Computed values

Formula, Space group, System, Functional, Remark, Result
orthorhombic Ga8Co2Mn, "Cmmm, no. 65", "(110) facet, 19.2 Å thick film", r²SCAN, doubtful, work function 4.47 eV
orthorhombic Ni5V3, "Pbam, no. 55", "neutral vanadium-on-Ni antisite (site 3 of 3), calculated in a cell of 32 atoms", PBEsol, -, density of states within about 0.4 eV of the Fermi level 1.093 states/eV per atom